triclinic CaO<sub>10</sub>Pb<sub>4</sub>Sr (P1, no. 1) by MACE-MPA-0 (machine-learned potential) -> ΔE<sub>f</sub> -1.54 eV atom⁻¹